First-principles data

a-InGaZnO4 (cooling rate 270 K/ps), O atom (neighbours Ga at 1.86 Å (which has 4 O), In at 2.11 Å (3 O), In at 2.22 Å (5 O); 4.03 Å from the defect) at an O vacancy holding one H (charge 0; as H on metal; the missing O was bonded to 2 In and 1 Ga; nearest metals In at 2.0 Å, In at 2.1 Å, Ga at 2.2 Å, Ga at 3.4 Å and In at 3.5 Å); HSE06 on r2SCAN geometries (remark: a learned potential made the glass; the structure isn't a minimum in HSE06; this form is never the stable one in HSE06); s-orbital spin population in the atom's PAW sphere 0.004 electrons; l = 1 projected spin population in the atom's PAW augmentation sphere 0.045 electrons